## Y2ZrRh3 in P-3m1, (10-10) surface, 16.3 Å film
DFT-PBEsol results
D(E) averaged from about 0.2 eV below to about 0.2 eV above EF: 0.544 states/eV per atom